Computed values

Q: What does r2SCAN meta-GGA give for complex of one indium vacancy and 2 hydrogen atoms near the a-HfO$_{2}$/a-In$_{2}$O$_{3}$ interface (distance from interface 1 into the amorphous In$_{2}$O$_{3}$: 3.0 Å) (remark: one site in one model; a metastable level in HSE06; the glass itself may hold the carrier; includes a wider rearrangement of the stack; a broken-symmetry spin state; the same calculation in HSE06 missed its lab check)?
A: The transition level above valence band of amorphous In2O3 (+5/+4) is 0.28 eV.